[r2SCAN meta-GGA] RbBa2PaO5 [Immm]: a-axis electron effective mass = 1.2 mₑ, electron mass parallel to the b-axis = 1.8 mₑ, me* along c = 1.9 mₑ
[r2SCAN+rVV10] Tl2ReBr2F4 [C2/m]: hole effective mass along the b axis = 12 mₑ
[r2SCAN meta-GGA] monoclinic AuLi5O4 [No. 12]: stiffness coefficient c11 = 132 GPa, stiffness coefficient c12 = 54.3 GPa, stiffness coefficient c13 = 59.4 GPa, stiffness coefficient c22 = 171 GPa, stiffness coefficient c23 = 56.9 GPa, stiffness coefficient c33 = 150 GPa
[r2SCAN+rVV10] monoclinic GaBa2LiS4 [No. 11]: stiffness coefficient c44 = 25.3 GPa, stiffness coefficient c55 = 36.3 GPa, stiffness coefficient c66 = 11.5 GPa, stiffness coefficient c15 = -10.6 GPa, stiffness coefficient c25 = 2.0 GPa, stiffness coefficient c35 = 6.2 GPa
[r2SCAN meta-GGA] orthorhombic MgSi [No. 62]: ε1 at 633 nm = 14, imaginary dielectric function ε2(633 nm) = 23
[r2SCAN+U+rVV10] KAgFeCl5 [C2/c]: ⟨V_Bader⟩(K) = 21.5 Å^3, ⟨V_Bader⟩(Ag) = 21.1 Å^3, ⟨V_Bader⟩(Fe) = 11.4 Å^3, ⟨V_Bader⟩(Cl) = 32.7 Å^3
[r2SCAN meta-GGA] LuPb3 [Pm-3m]: unscreened Drude plasma frequency ħω_p = 7.09 eV, lowest plasmon energy = 13.29 eV, plasmonic quality factor −ε1/ε2 at 633 nm = 0.85, total solar absorptance of an opaque surface = 25 %, luminous transmittance of a 10 nm thick film = 19 %, average imaginary part of the interband relative permittivity (800–2500 nm) = 46
[r2SCAN meta-GGA] orthorhombic Sn2In3Ag [No. 65]: density of states at the Fermi level = 0.41 per eV per atom
[r2SCAN meta-GGA] monoclinic TiCoRbS3 [No. 11]: rubidium 4p occupation number per atom = 6.0, mean energy of the filled rubidium 4p states measured from the valence band edge = -11.73 eV, cobalt 3d occupation number per atom = 7.6, mean energy of the filled cobalt 3d states measured from the valence band edge = -2.49 eV, titanium 3d occupation number per atom = 2.7, mean energy of the filled titanium 3d states measured from the valence band edge = -3.11 eV
[r2SCAN meta-GGA] SrCu3Se3 [R-3]: density of states at the Fermi level = 0.57 per eV per atom
[r2SCAN meta-GGA] orthorhombic Zn3PtBa [No. 63]: volume = 22.2 A^3/atom
[r2SCAN meta-GGA] trigonal Cu4Ni7Co [No. 164]: density of states at the Fermi level = 0.97 per eV per atom
[r2SCAN+rVV10] monoclinic Cs6OS2 [No. 14]: ⟨V_Bader⟩(Cs) = 37.1 Å^3, ⟨V_Bader⟩(O) = 16.4 Å^3, ⟨V_Bader⟩(S) = 43.5 Å^3
[r2SCAN+rVV10] cubic CdCs2GeCl6 [No. 225]: germanium 4p occupation number per atom = 1.5, chlorine 3p occupation number per atom = 5.6, mean energy of the filled chlorine 3p states measured from the valence band edge = -2.58 eV
[r2SCAN meta-GGA] cubic Fe21Ti2B6 [No. 225]: NN Fe–B separation = 2.12 Å, dNN(Fe–Fe) = 2.36 Å, NN Ti–Fe separation = 2.49 Å
[r2SCAN meta-GGA] rhombohedral AgCuNi2Sc4 [No. 166]: stiffness coefficient c11 = 155 GPa, stiffness coefficient c12 = 81.1 GPa, stiffness coefficient c13 = 77.9 GPa, stiffness coefficient c33 = 154 GPa, stiffness coefficient c44 = 36.4 GPa, stiffness coefficient c14 = -2.7 GPa